crystal	case	method	remark	energy referenced to the wurtzite polymorph [meV per formula unit]
cubic zinc-blende AlN with 16.7% of the cations substituted by B	fully relaxed, single Al40B8N48 SQS	HSE06 on r2SCAN+rVV10 geometries	not checked against measurements	44.5